DFT results

orthorhombic vanadium monoantimonide (Cmcm) / r2SCAN+rVV10 / volumetric mass density 6.91 g/cm³ / ΔE vs. competing phases -10 meV atom⁻¹ / E_coh 4.14 eV atom⁻¹ / D(E_F) 0.19 per eV per atom
orthorhombic CsBeP (Cmcm) / r²SCAN / volumetric mass density 2.46 g/cm³ / ΔE vs. competing phases 194 meV atom⁻¹ / E_coh 3.03 eV atom⁻¹
trigonal Ga6S7 (P3m1) / DD-RSH-CAM with spin-orbit coupling / calculated energy gap 3.1 eV
monoclinic AuHS (C2/m) / r2SCAN+D4 / volumetric mass density 6.77 g/cm³ / ΔE vs. competing phases 26 meV atom⁻¹
cubic spinel zinc orthogermanate (Fd-3m) / r²SCAN / conduction-band effective mass 0.26 m0
CsCd2AsI2 (P-4m2) / r2SCAN+rVV10 / electron DOS mass 0.19 m0 / m*_e along the lightest axis 0.18 m0 / effective electron mass m_n* in the direction of largest mass 0.26 m0 / splitting between the lowest and next conduction bands at the conduction band minimum 1.51 eV / m*_DOS,h 3.87 m0 / m_h* along the lightest direction 0.41 m0
β-LiPb (Pm-3m) / linear response in PBEsol / electron-phonon interaction constant λ 0.81
trigonal YAlTe (P-3m1) / r2SCAN+rVV10 / E_form -0.9 eV atom⁻¹